Calculated properties

compound & space group & observed & theory & E$_{form}$ [eV/atom] \\
\hline
NiIn2O5 & Pnma & - & r2SCAN+U & -1.39 \\
MoCrB$_{4}$ & No. 156 & - & r²SCAN & -0.36 \\
MgCd2As2 & P-3m1 & - & r2SCAN+rVV10 & -0.34 \\
BaSnRuO$_{5}$ & No. 187 & - & r²SCAN & -1.93 \\
NiAs-type MgTe & - & MgTe (wurtzite, P63mc): formation enthalpy = -209.2 kJ/mol (298 K) & r2SCAN+rVV10 & -0.72 \\
Co$_{3}$Cu$_{5}$ & No. 164 & - & r²SCAN & 0.01 \\
Mn$_{2}$Pt & No. 65 & - & r²SCAN & -0.56 \\
Li$_{2}$V$_{3}$O$_{5}$ & No. 76 & - & r2SCAN+U & -2.38 \\
Ba4As2Te & Cc & - & r2SCAN+rVV10 & -1.61 \\
Ga$_{5}$As$_{4}$P & No. 194 & - & r2SCAN+rVV10 & -0.20 \\
AlPO$_{4}$ & No. 161 & AlPO4 (phase not stated): formation enthalpy = -1733.8 kJ/mol, or -2.9949 eV/atom (single crystal, 298 K) & r²SCAN & -2.83 \\
MnFeSe$_{2}$I & No. 12 & - & r2SCAN+rVV10 & -0.58 \\
InAl$_{2}$TiO$_{6}$ & No. 60 & - & r2SCAN+U & -2.93 \\
CsRb$_{2}$In$_{6}$ & No. 139 & - & r²SCAN & -0.22 \\
CuNbPtS$_{4}$ & No. 82 & - & r²SCAN & -0.62 \\
CuO & No. 15 & CuO (monoclinic, C2/c): formation enthalpy = -157.3 kJ/mol, or -0.8152 eV/atom & r2SCAN+U+rVV10 & -0.75 \\
Fe$_{2}$HfSe$_{4}$ & No. 164 & - & r2SCAN+rVV10 & -0.86 \\
Sr2MgIn2N4 & P-6m2 & - & r²SCAN & -0.46 \\
Y2BiCl & P63/mmc & - & r²SCAN & -1.20 \\
Fe9In3O16 & P1 & - & r2SCAN+U & -1.67 \\
WB6 & Pmmm & - & r²SCAN & 0.10 \\
SiO$_{2}$ & No. 122 & SiO2 (amorphous, vitreous): formation enthalpy = -903.49 kJ/mol (298 K) & r²SCAN & -3.02 \\
Fe$_{5}$Sn & No. 164 & - & r²SCAN & 0.05 \\
Ta$_{2}$MoFe$_{6}$ & No. 166 & - & r²SCAN & -0.03 \\